Computed values

* bare (100)-oriented germanium surface with asymmetric dimers in a primitive (2×2) pattern, adsorbed product of the step TiCl4 → TiCl3* + Cl*, adsorbed at an areal density of 0.78/nm²: r2SCAN on r2SCAN+rVV10 geometries (remark: the product may have lower forms) adsorption-induced vacuum level shift ΔE_vac (relative to the surface without adsorbate) 0.41 eV
* hydroxylated m-HfO2(-111) with terminal and bridging OH coverages of 2.3 and 2.3 nm⁻², O atom (bonded to C and Hf; one of 2 alike) of intact adsorbed Hf(OiPr)4, adsorbed at an areal density of 0.57/nm²: r2SCAN ΔSCF on r2SCAN+rVV10 geometries (remark: not checked against measurements) core-level O 1s binding-energy shift (relative to O bonded to C and Hf in gaseous Hf(OiPr)4) -0.73 eV, initial-state part of the O 1s shift (relative to O bonded to C and Hf in gaseous Hf(OiPr)4) 0.26 eV, final-state (screening) part of the O 1s shift (relative to O bonded to C and Hf in gaseous Hf(OiPr)4) -0.99 eV
* WCl5 on clean Cu(100), intact molecule, surface coverage 0.99 nm^-2: r2SCAN+rVV10 adsorbate net charge from Bader analysis -1.12 e, adsorbate-induced work-function shift, Δφ 0.98 eV, size of the Hirshfeld-partitioned spin moment on the adsorbed species 2.23 μB
* 3R-MoS2 (R3m, No. 160), platinum in an interstitial position: HSE06 Pt–S nearest-neighbour bond length for charge 0 2.16 angstrom
* BeO (wurtzite), Mg content 4.17% of cation sites, zero external stress, single Be46Mg2O48 SQS cell, concerted ferroelectric switching via layered hexagonal geometry: HSE06 on r2SCAN+rVV10 geometries (remark: not checked against measurements) barrier height for polarization switching 259.3 meV per formula unit
* clean TiN(100) surface, surface N atom (bonded to 5 Ti, and to Si of the adsorbate; 0.2 Å above the adsorbate-free surface's top heavy atom) beside the adsorbed product of the step SiH2(NEt2)2 → SiH2(NEt2)* + NEt2*, adsorbed at an areal density of 0.86/nm²: RPBE ΔSCF on r2SCAN+rVV10 geometries (remark: its lab check passed, but had no case like this; the program warned about the relaxation's electronic state; the product may have lower forms) N 1s binding energy (referenced to the Fermi level, calibrated to one measured line) 397.79 eV, nitrogen 1s core-electron binding energy shift (ΔCEBE) from the same level in the substrate 0.57 eV
* wurtzite GaN (P63mc), Sc on Ga's site next to interstitial N, charge +2, Cs symmetry, local vibrational mode: the 2nd highest of 3, in a phonon gap: r2SCAN (remark: its lab check passed, but had no case like this) harmonic wavenumber 464 1/cm, harmonic wavenumber after ¹⁴N → ¹⁵N isotopic substitution at the defect N atom 456 1/cm, ω_harm (¹⁴N → ¹⁵N at an N 1.18 Å from the defect N) 458 1/cm
* a single Hf adatom on Au(111): transition-state theory on RPBE with r2SCAN+rVV10's prefactor (remark: the same calculation in r2SCAN+rVV10 missed its lab check on barriers; the adatom is metastable, as it's lower once it enters or rearranges the surface; the prefactor is assumed, and may be tenfold off; only a scale, as the barrier is under 3 kT) rate per path of the adatom exchange mechanism with a surface-layer atom at 25 °C 3.1e+11 s⁻¹, rate per path of the adatom exchange mechanism with a surface-layer atom at 100 °C 4.9e+11 s⁻¹, rate per path of the adatom exchange mechanism with a surface-layer atom at 250 °C 8e+11 s⁻¹, rate per path of the adatom exchange mechanism with a surface-layer atom at 400 °C 1.1e+12 s⁻¹
* TiSi(210) slab with one Ga atom substituted at the Ti site 0.8 Å below its Si/Ti-terminated surface, setting with a > c > b: rev-vdW-DF2 (remark: this method missed its lab check on pure metals) formation energy of substitutional Ga at the Ti site relative to GaH3(g) − 3/2 H2(g) and Ti(s) 0.66 eV, segregation energy relative to the equivalent site 5.1 Å below the surface (negative if this site is favored) -1.39 eV
* BN (F-43m, No. 216), carbon–hydrogen defect pair (C_B–H_i), charge -2, C1 but nearly Cs symmetry, atom: the defect's H, with 1 C as neighbours: r2SCAN on-site IFC along the stiffest principal axis (rest of the lattice fixed) 43.0 eV/Å², on-site force constant along the intermediate principal axis (all other atoms fixed) 9.18 eV/Å², lowest eigenvalue of the single-atom Hessian (all other atoms frozen) 6.96 eV/Å², decrease in harmonic zero-point energy on replacing hydrogen with deuterium 113 meV
* wurtzite ZnO (P63mc), Cu on Zn's site next to Mg on Zn's site, charge 0, spin 1/2, about C1 symmetry, nucleus: Cu with 4 O at 1.89 to 2.04 Å, part of the defect and with the most spin: PBEsol on HSE06 geometries (remark: transition-metal guests' couplings missed their lab check; the orbital term is left out, and may be large) anisotropic part (A∥ − A_iso)/2 of the ⁶³Cu hyperfine interaction 187 MHz
* LiF (Fm-3m, No. 225), sheared along [11-2] on (111), cell otherwise free to relax: r2SCAN (remark: past the first instability in r2SCAN) length of the most stretched Li–F bond at 42% shear strain 2.350 angstrom, length of the most stretched Li–F bond at 45.5% shear strain 2.389 angstrom, length of the most stretched Li–F bond at 49% shear strain 2.430 angstrom